DFT results

[r²SCAN] 4H-SiC, Pt interstitial defect, charge-state-specific ground-state geometry (remark: not checked against measurements): relaxation volume of the defect with charge +2, electron chemical potential at the VBM = 21.7 Å3, relaxation volume in charge state +2 with the Fermi level at the conduction band minimum = 22.4 Å3, ∂E^f/∂ε_biax, (001) plane, tensile ε > 0, q = +2, E_F = VBM = -620 meV/%, rate of change of the formation energy with uniaxial-stress tensile strain along [100], q = +2, Fermi energy at the valence band edge, lowest value over orientations = -259 meV/%, max. dE_f/dε over orientations (uniaxial stress ∥ [100], tensile ε > 0, q = +2, E_F = E_VBM) = -243 meV/%
[DD-r2SCAN] wurtzite GaN (#186), Sc incorporated on the Ga sublattice, charge-state-specific ground-state geometry (remark: not checked against measurements): defect relaxation volume for q = 0 = 5.7 Å3, rate of change of formation energy with (001) in-plane biaxial tensile strain at charge 0 = -143 meV/%, ∂E_form/∂ε for [100] uniaxial loading with free lateral relaxation, tensile strain positive, charge 0 = -48 meV/%
[DD-r2SCAN] InGaZnO₄ (#10), Zn-on-Ga antisite defect next to a vacant O site, ordered-cation model, ground-state structure for each q (remark: not checked against measurements): relaxation volume of the defect with charge +1, electron chemical potential at the VBM = 4.3 Å3, relaxation volume in charge state +1 with the Fermi level at the conduction band minimum = 8.0 Å3, ∂E^f/∂ε_biax, (001) plane, tensile ε > 0, q = +1, E_F = VBM = -80 meV/%, slope of defect formation energy vs. tensile strain, uniaxial stress along [100], charge +1, Fermi level at the valence band edge = -47 meV/%
[r²SCAN] monoclinic HfO2 (P21/c), interstitial N, in its lowest form at each charge (remark: not checked against measurements): relaxation volume of the defect with charge +2, electron chemical potential at the VBM = 4.3 Å3, relaxation volume in charge state +2 with the Fermi level at the conduction band minimum = 6.0 Å3